monolayer WSSe (S side down) on 1T-TaS2
functional: r²SCAN+rVV10 with HSE06 band edges
remark: this method failed a lab check: a barrier's change between two contacts, against spectra
Schottky barrier to the conduction band: 1.14 eV
Schottky barrier to the valence band: 0.788 eV

NiSi2 (111)/BeO (11-20)
functional: r²SCAN+rVV10
shortest interatomic distance across the interface: 1.86 Å
interface dipole (ID): 1.01 eV

PtCoO2 (0001)/LaSn3 (110), coincidence cell 3
functional: r²SCAN+rVV10
work of separation per unit area: 4.00 J m-2
shortest interatomic distance across the interface: 2.53 Å
work function difference (film minus the substrate): 1.37 eV

F-43m CuI(110) on I-42d CuBS2(110)
functional: r²SCAN+rVV10
work of separation per unit area: 0.176 J m-2
shortest interatomic distance across the interface: 2.36 Å
interface dipole (ID): 0.491 eV

BaF2 (111)/KInTe2 (100)
functional: r²SCAN+rVV10
work of separation per unit area: 0.216 J m-2
shortest interatomic distance across the interface: 2.75 Å
interface dipole (ID): -0.751 eV

Co3Si5P in P-3m1, #164, compare: mixture
functional: DFT (PBEsol)
V_PBEsol: 12.46 Å^3/atom
PBEsol formation energy: -0.562 eV atom⁻¹

ZrNi2Be3 in Cmmm, (110) surface, no spin
functional: r2SCAN meta-GGA
specific surface energy: 2.41 J m-2

SnO2 (101)/monoclinic ZrO2 (110)
functional: r²SCAN+rVV10
work of separation per unit area: 1.62 J m-2
shortest interatomic distance across the interface: 2.01 Å
interface dipole (ID): 1.67 eV

P21/c HfO2(10-1) on Pnma Zr3N4(100)
functional: r²SCAN+rVV10 with HSE06 band edges
VBO (film − the substrate): -2.39 eV
CBO (film − the substrate): 1.32 eV

monolayer GeS on ZrN(100)
functional: r²SCAN+rVV10
remark: the sheet didn't stay whole
unrelaxed W_sep: 1.26 J m-2
out-of-plane spacing between the 2D layer and the electrode: 2.81 Å
contact work function: 2.23 eV
ΔE_vac on adding the sheet: 1.41 eV

Nb2GaC (0001)/hexagonal CdS (0001)A interface
functional: r²SCAN+rVV10 with HSE06 band edges
remark: this method failed a lab check: a barrier's change between two metals on one substrate
Schottky barrier to the conduction band: 0.287 eV
Schottky barrier to the valence band: 1.90 eV

cubic CdS (100)/cubic SrZrO3 (100), coincidence cell 2
functional: r²SCAN+rVV10
work of separation per unit area: 1.11 J m-2
shortest interatomic distance across the interface: 2.17 Å
interface dipole (ID): 0.225 eV

Fm-3m ZrC(100) on F-43m ZnS(100)
functional: r²SCAN+rVV10 with HSE06 band edges
remark: this method failed a lab check: a barrier's change between two metals on one substrate
Schottky barrier to the conduction band: 2.08 eV
Schottky barrier to the valence band: 1.33 eV

TiAl5O9 in P-1, #2
functional: r2SCAN meta-GGA
formation energy from the elements: -3.26 eV atom⁻¹

interface of ZnSe with AlAs0.5P0.5, pseudomorphic on GaAs0.6P0.4(110)
functional: HSE06 with spin–orbit coupling
remark: this method failed a lab check: barrier for electrons
CBO (second layer − the first layer): -0.0722 eV

KTaO3 (110) with a Ni (001) overlayer
functional: r²SCAN+rVV10
remark: this method failed a lab check: a work of adhesion's change between two substrates
interface separation energy: 1.36 J m-2
interfacial work of adhesion (bounded above by 2γ of the metal): 1.36 J m-2
contact angle (CA): 122 degrees

Y2O3 (110)/PbS (110) interface
functional: r²SCAN+rVV10 with HSE06 band edges
VBO (film − the substrate): -2.32 eV
CBO (film − the substrate): 2.91 eV

ML SnO/Mg (0001)
functional: r²SCAN+rVV10 with HSE06 band edges
remark: this method failed a lab check: a barrier's change between two contacts, against spectra
Schottky barrier to the conduction band: 1.47 eV
Schottky barrier to the valence band: 2.52 eV

NaCl (100)/NaLuS2 (10-14)
functional: r²SCAN+rVV10
work of separation per unit area: 0.772 J m-2
shortest interatomic distance across the interface: 2.74 Å
interface dipole (ID): -0.931 eV

Zr (0001)/BAs (111)B, coincidence cell 2
functional: r²SCAN+rVV10
shortest interatomic distance across the interface: 2.27 Å
interface dipole (ID): -0.235 eV

P63/mmc WS2(0001) on Fm-3m SrF2(111)
functional: r²SCAN+rVV10
work of separation per unit area: 0.271 J m-2
shortest interatomic distance across the interface: 2.89 Å
interface dipole (ID): 0.150 eV

Ta2AlC (0001)/Li3Sb (110) interface, coincidence cell 3
functional: r²SCAN+rVV10 with HSE06 band edges
remark: this method failed a lab check: a barrier's change between two metals on one substrate
Schottky barrier to the conduction band: 0.0815 eV
Schottky barrier to the valence band: 0.947 eV

interface of Hg0.4375Mg0.5625Se with Zn0.5Cd0.5Se0.5Te0.5, pseudomorphic on ZnTe(001)
functional: HSE06 with spin–orbit coupling
CBO (second layer − the first layer): 0.504 eV
VBO (first layer − the second layer): -0.571 eV
calculated energy gap of the first layer: 1.54 eV
calculated energy gap of the second layer: 1.47 eV

CaF2 (110)/Ge2ON2 (110)
functional: r²SCAN+rVV10
work of separation per unit area: 1.24 J m-2
shortest interatomic distance across the interface: 1.78 Å
interface dipole (ID): -2.02 eV

interface of Ge with MgS0.5Se0.5, pseudomorphic on GaAs(110)
functional: HSE06 with spin–orbit coupling
VBO (first layer − the second layer): 2.68 eV
calculated energy gap of the first layer: 0.711 eV
calculated energy gap of the second layer: 3.84 eV

Ac (100)/LiCl (100)
functional: r²SCAN+rVV10
shortest interatomic distance across the interface: 3.39 Å
interface dipole (ID): 0.784 eV

V8Ta3TiB8C4 in Cmmm, #65
functional: DFT (PBEsol)
mass density: 8.15 g/cm3
decomposition energy (negative if stable): 38 meV atom⁻¹
electronic density of states at the Fermi level N(E_F): 0.52 per eV per atom

Pnma YScO3(001) on F-43m ZnSe(110)
functional: r²SCAN+rVV10 with HSE06 band edges
VBO (film − the substrate): -1.38 eV
CBO (film − the substrate): 2.58 eV

Fm-3m YH2(111) on P63mc BeO(11-20)
functional: r²SCAN+rVV10
remark: this method failed a lab check: work of separation
work of separation per unit area: 1.22 J m-2

KF (100)/KN3 (001) interface
functional: r²SCAN+rVV10 with HSE06 band edges
VBO (film − the substrate): -1.16 eV
CBO (film − the substrate): 1.72 eV

trigonal SiO2 (10-11)/trigonal GeO2 (01-11), coincidence cell 4
functional: r²SCAN+rVV10
shortest interatomic distance across the interface: 1.62 Å

YHSe in P63/mmc, #194
functional: r2SCAN meta-GGA
formation energy from the elements: -1.63 eV atom⁻¹